When K2TlInCl8 (I-4) (at 1 GPa) is calculated with DFT-LDA, the calculated Eg is 2.33 eV.
When Mo1 Rh1 Ta1 W1 (P4mm, #99) is calculated with SCAN, the calculated Eg is 0.00 eV.